{"compound": "amorphous Si2N2O with surface NH2 (1.7 nm⁻²), OH (3.4 nm⁻²) and NH (3.4 nm⁻²)", "system": "band of the Si-N stretch of NH2 bonded to Si (2 modes per cell), 1.2 nm² cell", "method": "r2SCAN+rVV10", "remark": "not checked against measurements; one small patch, and a learned potential made the glass", "infrared intensity (per cell, field normal to the surface) [km/mol]": 48}
{"compound": "the gas-phase ligand exchange WOF4 + BCl3 → WOClF3 + BCl2F", "method": "CCSD(T)//ωB97X-D3(BJ)", "remark": "not checked against measurements", "reaction enthalpy at 298 K [kJ/mol]": -36.0}
{"compound": "amorphous In-Zn oxide (In:Zn = 5:1)", "system": "O atom (bonded to 4 In at 2.12 to 2.54 Å), defect-free, quenched sample 5", "method": "HSE06 on r2SCAN geometries", "remark": "such values missed their lab check; a learned potential made the glass", "quadrupole coupling C_Q of ¹⁷O [MHz]": 3.16}
{"compound": "zinc-blende GaP", "space_group": "F-43m", "system": "Si_Ga–Va_P center, charge -1, spin 1/2, about C1 symmetry, nucleus: P with 4 Ga at 2.35 to 2.40 Å, 2.4 Å from the atom with the most spin, mean of 2 alike", "method": "DD-PBE0 on HSE06 geometries", "remark": "a lower, rearranged state exists; the isotropic part lacks core polarization", "isotropic ³¹P hyperfine coupling a [MHz]": 96.5, "axial ³¹P hyperfine coupling b (A∥ = a + 2b) [MHz]": 12.0}